[DFT-HSE06] MgNbNi2 [Fm-3m]: formation energy per atom = -0.08 eV atom⁻¹
[DFT (LDA)] YRu2NiGa4 [R-3m]: electronic density of states near the Fermi level (within about 0.2 eV) = 0.520 states/eV per atom
[r2SCAN+D3(BJ)] Y2S2Se [R-3m]: formation energy per atom = -2.32 eV atom⁻¹
[SCAN+rVV10] pyrite-type SiN2, -1.2% (001) biaxial strain: E_strain = 6.798 meV per atom, average in-plane stress (σxx + σyy)/2 (tensile > 0) = -11.03 GPa
[DFT-r2SCAN] AgCd2GaSe4 [Cm], +2% (010) biaxial strain: cell volume per atom = 27.5 Å^3/atom
[DFT-HSE06] Ag3SO4F [P-43m], -3.6% (001) biaxial strain, out-of-plane dimension fixed: calculated band gap Eg = 2.55 eV
[DFT-PBEsol] MnFeGe [P63/mmc], at 3 GPa: calculated band gap Eg = 0.00 eV
[MACE-MPA-0 (machine-learned potential)] Pd3Au3In2 [Pmmm], -1.5% uniaxial strain along [001], other dimensions held: E_strain = 1.947 meV per atom, stress along the uniaxial loading direction (positive for tension) = -2.410 GPa